First-principles data

r2SCAN predicts that BaS₆Sc₂Sr (Cm, #8) has a ρ_calc of 3.235 g/cm^3, an average nearest-neighbour interatomic distance of 2.486 Å, a cell length a of 13.83 Å, a b lattice parameter of 5.181 Å, a c lattice constant of 7.557 Å and a β (conventional cell) of 106.0 degrees.
PBEsol predicts that PSiSr (P4/nmm, #129) has a ρ_calc of 3.325 g/cm^3, an average nearest-neighbour interatomic distance of 2.439 Å, a cell length a of 4.210 Å, a c lattice constant of 8.264 Å and a mean radius of the first coordination shell around the silicon site of 2.169 Å.
r2SCAN predicts that Sb₄VW (Cm, #8) has a ρ_calc of 9.416 g/cm^3, an average nearest-neighbour interatomic distance of 2.777 Å, a cell length a of 10.05 Å, a b lattice parameter of 3.644 Å, a c lattice constant of 8.084 Å and a β (conventional cell) of 120.7 degrees.
r2SCAN predicts that MgIn₂Se₄ (magnesium indium selenide) (I4̄2m, #121) has a ρ_calc of 4.705 g/cm^3, an average nearest-neighbour interatomic distance of 2.591 Å, a cell length a of 5.816 Å, a c lattice constant of 11.89 Å and a ⟨dNN⟩ (In site, 4-fold coordination) of 2.607 Å.